1. BaCaMg (space group Imma, no. 74): r2SCAN E_form -0.01 eV per atom
2. KBa2UO5 (space group Immm, no. 71): r²SCAN+U E_form -3.06 eV per atom
3. Na2MgGeBr6 (space group R3, no. 146): r²SCAN+rVV10 E_form -1.36 eV per atom
4. Sc6In2CO (space group Fm-3m, no. 225): r2SCAN E_form -1.25 eV per atom
5. Sr3CuGa3 (space group C2/m): r2SCAN E_form -0.38 eV per atom
6. Ag3CuCl8 (space group C2/m): r²SCAN+U+rVV10 E_form -0.56 eV per atom
7. Sc4In3 (space group R-3, no. 148): r2SCAN E_form -0.49 eV per atom
8. Rb2FeSnBr6 (space group Immm, no. 71): r²SCAN+U+rVV10 E_form -1.28 eV per atom